{"formula": "Ti2W3", "sg": "Fmmm", "xc": "PBEsol", "average volume per atom [A^3/atom]": 15.7}
{"formula": "1T-platinum disulphide", "sg": "P-3m1", "case": "-3.6% biaxial strain in (0001), no Poisson relaxation", "xc": "PBE", "calculated VBM–CBM gap [eV]": 0.23, "experiment": "unstrained PtS2 (P-3m1): band gap = 0.95 eV (layer-type structure)"}
{"formula": "zinc(II) chloride", "sg": "R-3m", "xc": "LDA+U", "calculated VBM–CBM gap [eV]": 3.84}
{"formula": "ScFeGe", "sg": "P-62m", "xc": "LDA", "average volume per atom [A^3/atom]": 14.3}